First-principles data

With RPBE ΔSCF on r2SCAN+rVV10 geometries, we obtain for a surface Ru atom (bonded to 6 Al and 4 Ru, and to Si of the adsorbate; 0.1 Å above the adsorbate-free surface's top heavy atom; one of 2 alike) beside intact adsorbed SiH2 on bare (110) face of RuAl (surface coverage 1.00 nm⁻²) (remark: its lab check passed, but had no case like this; at best metastable, as a reacted form is lower) a core-level Ru 3d5/2 binding-energy shift (relative to the substrate's own line) of 0.11 eV.